Computed values

| Crystal | Space group | Method | Volume per atom [Å^3/atom] |
|---|---|---|---|
| AgCd2AlS4 | Pmn21 | DFT-PBEsol | 22.7 |